DFT results

When Mo3Rh (P-6m2) is calculated with DFT (PBEsol) (remark: without LO-TO splitting), the highest zone-center phonon is 239 cm⁻¹.
When cesium calcium hydride (Pm-3m) is calculated with DFT (PBEsol) (remark: without LO-TO splitting), the highest zone-center phonon is 1047 cm⁻¹.
We ran DFT-LDA on barium digermanide (P-3m1) (remark: without LO-TO splitting) and found that its highest zone-center phonon is 217 cm⁻¹.
When BCZr2 (P-3m1) is calculated with r2SCAN meta-GGA (remark: without LO-TO splitting), the highest zone-center phonon is 528 cm⁻¹.